Calculated properties

- the gas-phase protolysis TiBr4 + CH3C(O)OH → Ti(CH3C(O)O)Br3 + HBr: ωB97M-V//ωB97X-D3(BJ) Eckart tunnelling correction κ for the highest-energy TS at 100 °C 1, Eckart tunnelling correction κ for the highest-energy TS at 200 °C 1, Eckart tunnelling correction κ for the highest-energy TS at 300 °C 1, Eckart tunnelling correction κ for the highest-energy TS at 400 °C 1
- the gas-phase ligand exchange Ru(acac)2(CO)2 + AlCl3 → Ru(acac)Cl(CO)2 + Al(acac)Cl2, acac: acetylacetonate: ωB97M-V//ωB97X-D3(BJ) (ωB97X-V for some structures) Eckart tunnelling correction κ for the highest-energy TS at 100 °C 1, Eckart tunnelling correction κ for the highest-energy TS at 200 °C 1, Eckart tunnelling correction κ for the highest-energy TS at 300 °C 1, Eckart tunnelling correction κ for the highest-energy TS at 400 °C 1
- gas-phase reaction Cu(iPr-amd) + NH2 → Cu(CH3CH(CH3)NC(CH2)NCH(CH3)CH3) + NH3, iPr-amd: N,N'-diisopropylacetamidinate: ωB97M-V//ωB97X-D3(BJ) Eckart tunnelling correction κ for the highest-energy TS at 100 °C 1.4, Eckart tunnelling correction κ for the highest-energy TS at 200 °C 1.3, Eckart tunnelling correction κ for the highest-energy TS at 300 °C 1.2, Eckart tunnelling correction κ for the highest-energy TS at 400 °C 1.1
- gas-phase formation of ZrCl2F2 and HCl from ZrCl3F and HF by protonolysis: ωB97M-V//ωB97X-D3(BJ) Eckart tunnelling correction κ for the highest-energy TS at 100 °C 1, Eckart tunnelling correction κ for the highest-energy TS at 200 °C 1, Eckart tunnelling correction κ for the highest-energy TS at 300 °C 1, Eckart tunnelling correction κ for the highest-energy TS at 400 °C 1
- WO(C2H5)F3 + Zn(C2H5)2 → WO(C2H5)2F2 + Zn(C2H5)F (gas-phase ligand exchange): ωB97M-V//ωB97X-D3(BJ) Eckart tunnelling correction κ for the highest-energy TS at 100 °C 1, Eckart tunnelling correction κ for the highest-energy TS at 200 °C 1, Eckart tunnelling correction κ for the highest-energy TS at 300 °C 1, Eckart tunnelling correction κ for the highest-energy TS at 400 °C 1
- gas-phase silylation reaction WOF4 + Si2Cl6 → WO(SiCl3)F3 + SiCl3F: ωB97M-V//ωB97X-D3(BJ) Eckart tunnelling correction κ for the highest-energy TS at 100 °C 1, Eckart tunnelling correction κ for the highest-energy TS at 200 °C 1, Eckart tunnelling correction κ for the highest-energy TS at 300 °C 1, Eckart tunnelling correction κ for the highest-energy TS at 400 °C 1
- gas-phase formation of AlCl3 and CH4 from Al(CH3)Cl2 and HCl by protonolysis: ωB97M-V//ωB97X-D3(BJ) Eckart tunnelling correction κ for the highest-energy TS at 100 °C 1.6, Eckart tunnelling correction κ for the highest-energy TS at 200 °C 1.3, Eckart tunnelling correction κ for the highest-energy TS at 300 °C 1.2, Eckart tunnelling correction κ for the highest-energy TS at 400 °C 1.1
- gas-phase reaction Hf(MeCp)2(CH3)2 + cyclo[OSiH2OSiH2OSiH2] → Hf(OSiH2OSiH2OSiH2(cyclo[C(CH3)CHCHCHCH]))(MeCp)(CH3)2, second reactant: a molecular model of a siloxane ring of three Si; surface modeled: silica: ωB97M-V//ωB97X-D3(BJ) (remark: another of the model's groups binds in the highest saddle, which may lie too low) Eckart tunnelling correction κ for the highest-energy TS at 100 °C 1, Eckart tunnelling correction κ for the highest-energy TS at 200 °C 1, Eckart tunnelling correction κ for the highest-energy TS at 300 °C 1, Eckart tunnelling correction κ for the highest-energy TS at 400 °C 1
- RuHCl3 + SiH4 → RuH2Cl2 + SiH3Cl (gas-phase ligand exchange): ωB97M-V//ωB97X-D3(BJ) (remark: spin-contaminated) Eckart tunnelling correction κ at 100 °C for the highest transition state in the singlet channel 1, Eckart tunnelling correction κ at 200 °C for the highest transition state in the singlet channel 1, Eckart tunnelling correction κ at 300 °C for the highest transition state in the singlet channel 1, Eckart tunnelling correction κ at 400 °C for the highest transition state in the singlet channel 1
- WOF4 + GeH4 → WH(O)F3 + GeH3F (gas-phase ligand exchange): ωB97M-V//ωB97X-D3(BJ) Eckart tunnelling correction κ for the highest-energy TS at 100 °C 1.1, Eckart tunnelling correction κ for the highest-energy TS at 200 °C 1, Eckart tunnelling correction κ for the highest-energy TS at 300 °C 1, Eckart tunnelling correction κ for the highest-energy TS at 400 °C 1
- gas-phase oxidative addition NbCp(CO)3 + SiH2Cl2 → NbH(SiHCl2)Cp(CO)3: ωB97M-V//ωB97X-D3(BJ) Eckart tunnelling correction κ for the highest-energy TS at 100 °C 1, Eckart tunnelling correction κ for the highest-energy TS at 200 °C 1, Eckart tunnelling correction κ for the highest-energy TS at 300 °C 1, Eckart tunnelling correction κ for the highest-energy TS at 400 °C 1
- vapor-phase reaction of Ir(acac)(CO)2 with GeH4 to form the oxidative-addition product IrH(GeH3)(acac)(CO)2, acac: acetylacetonate: ωB97M-V//ωB97X-D3(BJ) Eckart tunnelling correction κ for the highest-energy TS at 100 °C 1, Eckart tunnelling correction κ for the highest-energy TS at 200 °C 1, Eckart tunnelling correction κ for the highest-energy TS at 300 °C 1, Eckart tunnelling correction κ for the highest-energy TS at 400 °C 1
- SnH(CH3)3 + AlH3 → SnH2(CH3)2 + AlH2(CH3) (gas-phase ligand exchange): ωB97M-V//ωB97X-D3(BJ) Eckart tunnelling correction κ for the highest-energy TS at 100 °C 1, Eckart tunnelling correction κ for the highest-energy TS at 200 °C 1, Eckart tunnelling correction κ for the highest-energy TS at 300 °C 1, Eckart tunnelling correction κ for the highest-energy TS at 400 °C 1
- the gas-phase ligand exchange TiH(N(CH3)2)2Cl + SiH4 → TiH2(N(CH3)2)2 + SiH3Cl: ωB97M-V//ωB97X-D3(BJ) Eckart tunnelling correction κ for the highest-energy TS at 100 °C 1, Eckart tunnelling correction κ for the highest-energy TS at 200 °C 1, Eckart tunnelling correction κ for the highest-energy TS at 300 °C 1, Eckart tunnelling correction κ for the highest-energy TS at 400 °C 1